Compound & Symmetry & Theory & Remark & Result \\
\hline
tetragonal ordered Ge0.25Si0.75 & P-4m2 & r²SCAN & - & energy above the convex hull 8 meV per atom; atomisation energy per atom 4.46 eV/atom; mass density 3.14 g/cm³ \\
cubic Cs2KAsCl6 & Fm-3m & r²SCAN+rVV10 & - & highest-frequency Cl NQR line 12.1 MHz \\
cubic Cs2KCrCl6 & Fm-3m & r²SCAN+U+rVV10 & - & n(Cs 5p) per atom summed over filled states 6.0; normalized first moment of the occupied Cs 5p projected density of states about the VBM -5.99 eV; n(K 3p) per atom summed over filled states 6.0; normalized first moment of the occupied K 3p projected density of states about the VBM -11.26 eV; n(Cr 3d) per atom summed over filled states 4.4; normalized first moment of the occupied Cr 3d projected density of states about the VBM -1.70 eV \\
orthorhombic LaAg2Al4 & Cmmm & r²SCAN & - & n(La 5d) per atom summed over filled states 2.3; occupied La 5d band centre relative to E_F -1.98 eV; n(La 4f) per atom summed over filled states 0.1; occupied La 4f band centre relative to E_F -1.47 eV; n(Ag 4d) per atom summed over filled states 9.7; occupied Ag 4d band centre relative to E_F -5.81 eV \\
rhombohedral Eu6IO12 & R-3 & r²SCAN & - & Eu 5d projected DOS at the Fermi level (states/eV per Eu atom) 0.037; Eu 4f projected DOS at the Fermi level (states/eV per Eu atom) 1.60; I 5p projected DOS at the Fermi level (states/eV per I atom) 0.014; O 2p projected DOS at the Fermi level (states/eV per O atom) 0.053 \\
orthorhombic ordered Ba2Ge0.5Si0.5S4 & Pmc21 & r²SCAN+rVV10 & - & splitting of the top two valence bands 0.00 eV \\
kesterite CZGSe & - & r²SCAN & - & conduction-band density-of-states effective mass 0.069 mₑ; effective conduction band density of states (300 K) 4.6e+17 cm⁻³; spacing of the two lowest CBs 1.53 eV; hole eff. mass 0.61 mₑ; valence-band density-of-states effective mass 0.82 mₑ; N_V (300 K) 1.9e+19 cm⁻³ \\
MgAs4 & P21/c & r²SCAN & - & C44 38.5 GPa; C55 26.9 GPa; C66 39.8 GPa; C15 -4.4 GPa; C25 1.7 GPa; C35 -8.5 GPa \\
monoclinic Na3La2PuSe6 & C2/m & r²SCAN+rVV10 & - & conduction-band density-of-states effective mass 13 mₑ; effective conduction band density of states (300 K) 1.2e+21 cm⁻³; E(next same-spin CB) − E(lowest CB) 0.00 eV; opposite-spin CB edge relative to the overall CB minimum 0.64 eV; valence-band density-of-states effective mass 11 mₑ; N_V (300 K) 9.6e+20 cm⁻³ \\
hexagonal TmMn6Ga2Sn4 & P6/mmm & r²SCAN & - & bulk modulus B_0 68 GPa \\
rhombohedral Mg2Pt3Al2 & R-3m & r²SCAN & metallic, and in good metals electrons carry most of the heat & B/G 1.86; longitudinal wave velocity 4.77 km/s; transverse sound velocity 2.67 km/s; average acoustic velocity 2.97 km/s; Debye temperature θ_D 348 K; minimum lattice thermal conductivity κ_min 0.87 W/(m·K) \\
orthorhombic RbInGeTe3 & Cmcm & r²SCAN+rVV10 & - & energy above the convex hull 67 meV per atom; atomisation energy per atom 3.06 eV/atom; mass density 5.30 g/cm³; ΔH_f (incl. SOC) -0.548 eV/atom \\